First-principles data

Formula	Symmetry	Theory	Shear elastic modulus [GPa]	Young's modulus E [GPa]
CdGeP2 chalcopyrite	-	r2SCAN+rVV10	39	99
Zr2MoIn	Fm-3m	r²SCAN	37	101
Co7ZnN2	Fm-3m	r²SCAN	111	285
LaSnBi	Cmcm	r2SCAN+rVV10	35	88
CsAgZrTe3	Cmc21	r2SCAN+rVV10	15	38
Ag6(TeO6)(O2)	R-3	r²SCAN	11	30
BaWN3	P21/c	r²SCAN	34	87
Sc2UO6	P321	r²SCAN	54	145
YNiIn	P-62m	r²SCAN	32	87
monoclinic Sr2CdWO6	-	r²SCAN	55	146
NaGaTe2	I-42d	r²SCAN	7.2	19.5
Mg6Rh5Cu	Immm	r²SCAN	59	153
CdBeSi2N4	I-4	r²SCAN	118	297
CdAl4As4S	R3m	r²SCAN	38	97
K2BaO2	P-3m1	r2SCAN+rVV10	21	54
Sr5Sn2As6	Pbam	r2SCAN+rVV10	27	67